Pnma SrZrO3(001) on P-4m2 AlInAs2(112) [zincblende (110)]; r2SCAN+rVV10 with HSE06 band edges; valence offset (film less substrate) -3.60 eV; conduction offset (film less substrate) 0.309 eV
tetragonal CuInSe2(101) covered by rhombohedral ZnPtF6(01-12); r2SCAN+rVV10 with HSE06 band edges; valence offset (film less substrate) -3.02 eV; conduction offset (film less substrate) 0.506 eV
tetragonal CuGaS2(110) covered by cubic CdTe(110); r2SCAN+rVV10 with HSE06 band edges; valence offset (film less substrate) 0.226 eV; conduction offset (film less substrate) -0.666 eV
Pnma LaLuO3(001) on F-43m SiC(110); r2SCAN+rVV10 with HSE06 band edges; valence offset (film less substrate) -1.88 eV; conduction offset (film less substrate) 2.45 eV
hexagonal CdSe(10-10) covered by rhombohedral LaCuO2(01-12); r2SCAN+rVV10 with HSE06 band edges; valence offset (film less substrate) -0.179 eV; conduction offset (film less substrate) 2.18 eV
stannite Cu2CdGeTe4(103) covered by hexagonal WS2(0001); r2SCAN+rVV10 with HSE06 band edges; valence offset (film less substrate) -0.741 eV; conduction offset (film less substrate) 0.238 eV
λ-LaBO3(101) covered by cubic In2O3(100); r2SCAN+rVV10 with HSE06 band edges; valence offset (film less substrate) 0.725 eV; conduction offset (film less substrate) -3.41 eV
orthorhombic FeP2(010) covered by hexagonal MoTe2(0001); r2SCAN+rVV10 with HSE06 band edges; valence offset (film less substrate) 0.753 eV; conduction offset (film less substrate) 0.347 eV
tetragonal SrHBr(001) covered by orthorhombic MoO3(100); r2SCAN+rVV10 with HSE06 band edges; valence offset (film less substrate) -1.94 eV; conduction offset (film less substrate) -3.51 eV
rhombohedral CaGa2As2(10-14) covered by orthorhombic MoO3(100); r2SCAN+rVV10 with HSE06 band edges; valence offset (film less substrate) -3.72 eV; conduction offset (film less substrate) -0.917 eV
rhombohedral Ba3W2O9(11-20) covered by cubic CaO(100); r2SCAN+rVV10 with HSE06 band edges; valence offset (film less substrate) 0.985 eV; conduction offset (film less substrate) 1.37 eV
hexagonal GaS(0001) covered by cubic ZrO2(111), lattice match 2; r2SCAN+rVV10 with HSE06 band edges; valence offset (film less substrate) -1.85 eV; conduction offset (film less substrate) 0.870 eV
cubic ZnS(100) covered by cubic LaAlO3(100), lattice match 2; r2SCAN+rVV10 with HSE06 band edges; valence offset (film less substrate) -1.25 eV; conduction offset (film less substrate) 0.212 eV
rhombohedral NaHoS2(0001) covered by hexagonal BaAgSb(10-10); r2SCAN+rVV10 with HSE06 band edges (remark: 4f levels left out); valence offset (film less substrate) 2.03 eV; conduction offset (film less substrate) -0.725 eV
rhombohedral Sb2Te3(0001) covered by tetragonal ZrO2(101); r2SCAN+rVV10 with HSE06 band edges; valence offset (film less substrate) -3.11 eV; conduction offset (film less substrate) 2.37 eV
trigonal La2O2Se(01-11) covered by hexagonal AlN(10-10); r2SCAN+rVV10 with HSE06 band edges; valence offset (film less substrate) -0.987 eV; conduction offset (film less substrate) 1.40 eV
monoclinic La2Si2O7(011) covered by SiC(110) (F-43m), lattice match 2; r2SCAN+rVV10 with HSE06 band edges; valence offset (film less substrate) 1.87 eV; conduction offset (film less substrate) -2.85 eV
hexagonal WSe2(0001) covered by rock-salt CdO(100); r2SCAN+rVV10 with HSE06 band edges; valence offset (film less substrate) -0.459 eV; conduction offset (film less substrate) -0.996 eV
rhombohedral AgScO2(01-12) covered by CaFe2O4-type SrIn2O4(001); r2SCAN+rVV10 with HSE06 band edges; valence offset (film less substrate) -0.910 eV; conduction offset (film less substrate) -0.944 eV
trigonal Pd3P2S8(0001) covered by rhombohedral SnSb2Te4(0001); r2SCAN+rVV10 with HSE06 band edges; valence offset (film less substrate) 2.08 eV; conduction offset (film less substrate) -0.223 eV
Fm-3m SnTe(111) on I4/mcm TlInSe2(100); r2SCAN+rVV10 with HSE06 band edges; valence offset (film less substrate) 1.20 eV; conduction offset (film less substrate) 0.503 eV
cubic GaSb(110) covered by tetragonal CuAlS2(110); r2SCAN+rVV10 with HSE06 band edges; valence offset (film less substrate) -1.33 eV; conduction offset (film less substrate) 1.19 eV
R3c LiTaO3(11-20) on R-3 ZnPdF6(11-20); r2SCAN+rVV10 with HSE06 band edges; valence offset (film less substrate) 1.33 eV; conduction offset (film less substrate) 2.68 eV
tetragonal AlInP2(100) [zincblende (110)] covered by hexagonal Si3N4(10-10); r2SCAN+rVV10 with HSE06 band edges; valence offset (film less substrate) -0.767 eV; conduction offset (film less substrate) 2.84 eV